Calculated properties

According to r2SCAN, NiPd in Pmma has an imaginary dielectric function ε_2 (interband only) at 0.5 eV of 89, an imaginary dielectric function ε_2 (interband only) at 0.75 eV of 58, an imaginary dielectric function ε_2 (interband only) at 1 eV of 39, an imaginary dielectric function ε_2 (interband only) at 1.25 eV of 34, an imaginary dielectric function ε_2 (interband only) at 1.5 eV of 28 and an imaginary dielectric function ε_2 (interband only) at 2 eV of 19.